r²SCAN+rVV10 predicts that a (15-1)-oriented triclinic VAl19Te10S20 surface (space group P1, no. 1) has a γ_surf of 0.78 J/m^2.